DFT results

NaInTe2 (space group I4/mcm) by derived from HSE06, and from the study of doping limits (r2SCAN+rVV10, against HSE06's band edges) → doping-limit window width 1.29 eV